Computed values

rev-vdW-DF2 gives NO adsorbed on Rh(211) (simulation cell of 1.07 nm² in the surface plane) an E_ads per adsorbate at 0.9 nm⁻² (average, negative = bound) of -2.89 eV, an E_ads per adsorbate at 3.7 nm⁻² (average, negative = bound) of -2.84 eV, an E_ads per adsorbate at 5.6 nm⁻² (average, negative = bound) of -2.76 eV, an E_ads per adsorbate at 7.5 nm⁻² (average, negative = bound) of -2.69 eV, an E_ads per adsorbate at 9.4 nm⁻² (average, negative = bound) of -2.59 eV and an E_ads per adsorbate at 11.2 nm⁻² (average, negative = bound) of -2.50 eV.
rev-vdW-DF2 gives CH3 on Ti5Si3(0001) with mixed Si/Ti termination (simulation cell of 1.44 nm² in the surface plane) (remark: not checked against measurements; the surface itself rearranges; at best metastable in rev-vdW-DF2; the program warned about an electronic state) an E_ads per adsorbate at 12.5 nm⁻² (average, negative = bound) of -1.43 eV.
r²SCAN+rVV10//rev-vdW-DF2 predicts that AlF on RhAl(110) with mixed Al/Rh termination (simulation cell of 1.01 nm² in the surface plane) (remark: not checked against measurements; the surface itself rearranges) has an E_ads per adsorbate at 8.9 nm⁻² (average, negative = bound) of -3.39 eV.
rev-vdW-DF2 predicts that an adsorbed NO layer on Sc/Si-terminated ScSi(010) (lattice constants c < a < b) (simulation cell of 1.16 nm² in the surface plane) (remark: not checked against measurements; the surface itself rearranges; at best metastable in rev-vdW-DF2; the program warned about an electronic state) has an E_ads per adsorbate at 6.9 nm⁻² (average, negative = bound) of -3.42 eV.
RPBE//rev-vdW-DF2 gives an overlayer of CH3 on Al-terminated Al3Ti(110) (simulation cell of 1.4 nm² in the surface plane) (remark: not checked against measurements; at best metastable in rev-vdW-DF2) an E_ads per adsorbate at 7.1 nm⁻² (average, negative = bound) of -1.45 eV, an E_ads per adsorbate at 8.6 nm⁻² (average, negative = bound) of -1.31 eV and an E_ads per adsorbate at 10.0 nm⁻² (average, negative = bound) of -1.17 eV.
RPBE//rev-vdW-DF2 predicts that an adlayer of tmeda on Ni(111) (1.32 nm² cell, tmeda: tetramethylethylenediamine) (remark: not checked against measurements) has an E_ads per adsorbate at 0.8 nm⁻² (average, negative = bound) of 0.36 eV, an E_ads per adsorbate at 1.5 nm⁻² (average, negative = bound) of 0.52 eV, an E_ads per adsorbate at 2.3 nm⁻² (average, negative = bound) of 0.66 eV and an E_ads per adsorbate at 3.0 nm⁻² (average, negative = bound) of 0.65 eV.
optB88-vdW//rev-vdW-DF2 gives AlF on IrAl(110) with mixed Al/Ir termination (simulation cell of 1.02 nm² in the surface plane) (remark: not checked against measurements; the surface itself rearranges) an E_ads per adsorbate at 13.7 nm⁻² (average, negative = bound) of -2.14 eV.
RPBE//rev-vdW-DF2 predicts that an overlayer of CO on Si-terminated NiSi2(111) (simulation cell of 1.15 nm² in the surface plane) (remark: not checked against measurements) has an E_ads per adsorbate at 0.9 nm⁻² (average, negative = bound) of 0.03 eV, an E_ads per adsorbate at 3.5 nm⁻² (average, negative = bound) of 0.05 eV and an E_ads per adsorbate at 5.2 nm⁻² (average, negative = bound) of 0.04 eV.